PBE0 gives the CsLiCrO4(110) surface (F-43m) (slab thickness = 5.8 Å) (remark: doubtful) an ionization potential of 6.99 eV.